Simulation summary

compound & space group & functional & result \\
\hline
Zn3In2Se6 & P3m1 & r2SCAN+rVV10 & ΔV$_{vac}$ across the monolayer 3.40 eV; geometric thickness of one layer (without vdW radii) 16.64 Å; relaxation strain of the exfoliated layer -0.3 %; centre-to-centre layer separation in the crystal 19.25 Å; shortest interlayer contact 3.53 Å \\
monoclinic TaV$_2$Se$_6$ & C2/m & r2SCAN+rVV10 & ΔV$_{vac}$ across the monolayer 0.04 eV; monolayer total magnetic moment 2.99 μB per formula unit; geometric thickness of one layer (without vdW radii) 3.13 Å; relaxation strain of the exfoliated layer 0.0 %; centre-to-centre layer separation in the crystal 6.32 Å \\